Calculated properties

According to rev-vdW-DF2, the band of the antisymmetric Ru-C stretch of CH bonded to two C and Ru (one mode per cell) at the reacting site before the step O-Ru(EtCp)* + N2H4 → O-Ru(NHNH2)* + EtCpH (earlier: Ru(EtCp)(dmpd) binds at O-H and loses dmpd as Hdmpd; dmpd = 2,4-dimethylpentadienyl) on OH-terminated α-cristobalite SiO<sub>2</sub>(101) with 4.9 single Si-OH groups per nm² (1.6 nm² cell) (remark: not checked against measurements; less sure, as it couples to atoms that were held) has an infrared intensity per cell for polarization perpendicular to the surface of 5.1 km/mol.

According to DFT (PBEsol), the band of the antisymmetric deformation of CH3 bonded to N (mixed with the umbrella of CH3 bonded to N; 16 modes per cell) at the reacting site after the step Hf(NMe2)4 → Hf(NMe2)3* + NMe2* on p(2×2) asymmetric-dimer phase of bare Ge(100) (1.3 nm² cell) (remark: not checked against measurements; another conformer than in r2SCAN+rVV10; the product may have lower forms; rough, from few k-points) has a per-cell infrared absorption intensity summed over x and y in the surface plane of 360 km/mol.

According to DFT (PBEsol), the band of the symmetric Mo-O stretch of O bonded to Mo (one mode per cell) at the reacting site before the step O-H* + O-MoO2Cl* → (O)2MoO2* + HCl (earlier: MoO2Cl2 binds at O-H and loses Cl as HCl) on 2×1-reconstructed (100) face of silicon with each row consisting of identically oriented OH–Si–Si–H dimers (1.2 nm² cell) (remark: not checked against measurements; another conformer than in r2SCAN+rVV10) has an infrared intensity per cell for polarization perpendicular to the surface of 0.2 km/mol.

According to DFT (PBEsol), the band of the antisymmetric N-H stretch of NH2 bonded to Hf (2 modes per cell) at the reacting site after the step N-Hf(NH2)(NEtMe)2* + NH3 → N-Hf(NH2)2(NEtMe)* + HNEtMe (earlier: Hf(NEtMe)4 binds at N-H and loses NEtMe as HNEtMe, then NH3 replaces the grafted group's NEtMe with NH2, releasing HNEtMe) on β-Si3N4(0001) with 6.0 NH2 and 6.0 NH per nm² (1.5 nm² cell) (remark: not checked against measurements; the product may have lower forms; rough, from few k-points) has a per-cell infrared absorption intensity summed over x and y in the surface plane of 5.1 km/mol.

At the DFT (PBEsol) level, the band of the antisymmetric deformation of CH3 bonded to three Mo (the higher in wavenumber of 2 such; one mode per cell) at the reacting site after the step GaMe3 → GaMe2* + Me* on bare (110)-oriented Mo (1.1 nm² cell) (remark: not checked against measurements; the product may have lower forms) shows an infrared intensity per cell for polarization perpendicular to the surface of 4.4 km/mol.

At the DFT (PBEsol) level, the band of the antisymmetric C-H stretch of CH3 bonded to Si (6 modes per cell) at the reacting site after the step O-H* + SiMe3(NMe2) → O-SiMe3* + HNMe2 on hydroxylated α-Al<sub>2</sub>O<sub>3</sub>(1-102) with terminal and bridging OH densities of 4.1 and 4.1 nm⁻² (1.2 nm² cell) (remark: not checked against measurements; the product may have lower forms) shows an infrared intensity per cell for polarization perpendicular to the surface of 12 km/mol.

According to r2SCAN+rVV10, the band of the C-C stretch of CH3 bonded to C (mixed with the bend of CH bonded to two C and Ru; one mode per cell) at the reacting site after the step Ru(EtCp)2 → C14H17Ru* + H* (Ru(EtCp)2 dissociates at a C-H bond of an ethyl's CH3) on bare (111)-oriented Ir (1.0 nm² cell) (remark: not checked against measurements; the product may have lower forms) has an infrared intensity per cell for polarization perpendicular to the surface of 0.0 km/mol.

According to DFT (PBEsol), the band of the symmetric C-H stretch of CH3 bonded to three Ru (one mode per cell) at the reacting site after the step AlMe2(OiPr) → AlMe(OiPr)* + Me* on bare Ru(0001) (1.0 nm² cell) (remark: not checked against measurements; the product may have lower forms) has an infrared intensity per cell for polarization perpendicular to the surface of 0.0 km/mol.